Sr2PtHfO6 in C2/m; r2SCAN meta-GGA; electron DOS mass mde: 1.5 m_0; effective density of states at the conduction band edge at room temperature: 4.6e+19 per cm³; spacing of the two lowest CBs: 0.07 eV; hole mass: 2.6 m_0; effective hole mass for density of states calculations: 5.4 m_0; Nv at room temperature: 3.2e+20 per cm³
C₆H₇ClINO₄ in #2; r2SCAN+rVV10; electron DOS mass mde: 3.9 m_0; effective density of states at the conduction band edge at room temperature: 1.9e+20 per cm³; spacing of the two lowest CBs: 0.05 eV; hole mass: 5.7 m_0; effective hole mass for density of states calculations: 9.0 m_0; Nv at room temperature: 6.8e+20 per cm³
MgLa₂O₄ in #64; r2SCAN meta-GGA; electron DOS mass mde: 1.1 m_0; effective density of states at the conduction band edge at room temperature: 3e+19 per cm³; spacing of the two lowest CBs: 0.69 eV; hole mass: 2.6 m_0; effective hole mass for density of states calculations: 4.7 m_0; Nv at room temperature: 2.5e+20 per cm³
NbUO₅ in #17; r2SCAN+U; electron DOS mass mde: 3.2 m_0; effective density of states at the conduction band edge at room temperature: 1.5e+20 per cm³; energy separation to the next conduction band of the same spin: 0.00 eV; hole mass: 43 m_0; effective hole mass for density of states calculations: 18 m_0; Nv at room temperature: 2e+21 per cm³
RaAlBO₃F₂ in #176; r2SCAN meta-GGA; electron DOS mass mde: 0.41 m_0; effective density of states at the conduction band edge at room temperature: 6.7e+18 per cm³; spacing of the two lowest CBs: 1.72 eV; hole mass: 6.2 m_0; effective hole mass for density of states calculations: 18 m_0; Nv at room temperature: 2e+21 per cm³
Na2Ag2CdCl6 in C2/m; r2SCAN meta-GGA; electron DOS mass mde: 0.40 m_0; effective density of states at the conduction band edge at room temperature: 6.4e+18 per cm³; spacing of the two lowest CBs: 2.18 eV; hole mass: 3.1 m_0; effective hole mass for density of states calculations: 5.7 m_0; Nv at room temperature: 3.4e+20 per cm³
Cu₃Ho₂RbS₅ in #63; r2SCAN meta-GGA; electron DOS mass mde: 0.91 m_0; effective density of states at the conduction band edge at room temperature: 2.2e+19 per cm³; spacing of the two lowest CBs: 0.00 eV; hole mass: 1.3 m_0; effective hole mass for density of states calculations: 1.5 m_0; Nv at room temperature: 4.7e+19 per cm³
Cu₂CaRb₂Cl₆ in #12; r2SCAN+rVV10; electron DOS mass mde: 0.51 m_0; effective density of states at the conduction band edge at room temperature: 9.1e+18 per cm³; spacing of the two lowest CBs: 0.88 eV; hole mass: 4.5 m_0; effective hole mass for density of states calculations: 5.6 m_0; Nv at room temperature: 3.3e+20 per cm³
NbYCa₂O₆ in #14; r2SCAN meta-GGA; electron DOS mass mde: 1.2 m_0; effective density of states at the conduction band edge at room temperature: 3.3e+19 per cm³; spacing of the two lowest CBs: 0.07 eV; hole mass: 4.3 m_0; effective hole mass for density of states calculations: 8.9 m_0; Nv at room temperature: 6.7e+20 per cm³
C₂₀H₂₀N₄O₁₈Tb₂ in #2; r2SCAN+rVV10; electron DOS mass mde: 17 m_0; effective density of states at the conduction band edge at room temperature: 1.7e+21 per cm³; spacing of the two lowest CBs: 0.41 eV; hole mass: 17 m_0; hole mass mh along the layers: 13 m_0; effective hole mass for density of states calculations: 9.5 m_0
TlAc2CoO6 in P4mm; r2SCAN+U; electron DOS mass mde: 1.3 m_0; effective density of states at the conduction band edge at room temperature: 3.6e+19 per cm³; energy separation to the next conduction band of the same spin: 0.28 eV; hole mass: 1.9 m_0; effective hole mass for density of states calculations: 2.8 m_0; Nv at room temperature: 1.2e+20 per cm³
Be₂CeBa₂P₄ in #12; r2SCAN meta-GGA; electron DOS mass mde: 8.6 m_0; effective density of states at the conduction band edge at room temperature: 6.3e+20 per cm³; spacing of the two lowest CBs: 0.01 eV; hole mass: 1.0 m_0; effective hole mass for density of states calculations: 1.8 m_0; Nv at room temperature: 6.2e+19 per cm³